* GaRhTiV (F4̄3m): r2SCAN spin-wave bandwidth 306 meV
* AgFeZr₂ (P4/mmm): r2SCAN spin-wave bandwidth 394 meV
* Co₆SbSc₁₂ (Im3̄): r2SCAN spin-wave bandwidth 272 meV
* CrMg₆O₈Zn (P4/mmm): r2SCAN spin-wave bandwidth 132 meV, quadratic spin-wave dispersion coefficient 102 meV Å², A_exch 1.1 pJ/m
* Co₂NbZr (P2₁/m): r2SCAN (remark: The state that began with all its spins parallel has moments of quite other sizes, and lies 32 meV per spin above this order in r2SCAN, which is far less than in the model. So its spins don't follow the model, and none of these values can be relied on) spin-wave bandwidth 462 meV, maximum magnon propagation speed 130 km s⁻¹, slowest magnon speed 48 km s⁻¹
* Co₆InSc₁₂ (Im3̄): r2SCAN spin-wave bandwidth 302 meV
* AcBa₃Mn₂O₈ (Amm2): r2SCAN spin-wave bandwidth 111 meV, quadratic spin-wave dispersion coefficient 140 meV Å², A_exch 1.9 pJ/m